Computed values

| formula | space group | system | theory | remark | result |
|---|---|---|---|---|---|
| L12 ZrRh3 | - | r2SCAN lattice parameters and atomic positions | HSE06 | - | ballistic conductance per area (across the (001) plane) 0.879 ×10¹⁵ S/m²; ballistic conductance per area (across the (110) plane) 0.927 ×10¹⁵ S/m²; ballistic conductance per area (across the (111) plane) 0.967 ×10¹⁵ S/m² |
| KGa | No. 62 | r2SCAN-relaxed structure, b < c < a | HSE06 | this method found a gap on its coarse mesh, which may be false | ballistic conductance per area (across the (001) plane) 0.0496 ×10¹⁵ S/m²; ballistic conductance per area (across the (100) plane) 0.0420 ×10¹⁵ S/m²; ballistic conductance per area (across the (010) plane) 0.276 ×10¹⁵ S/m²; ballistic conductance per area (across the (110) plane) 0.252 ×10¹⁵ S/m²; ballistic conductance per area (across the (101) plane) 0.0500 ×10¹⁵ S/m²; ballistic conductance per area (across the (011) plane) 0.227 ×10¹⁵ S/m² |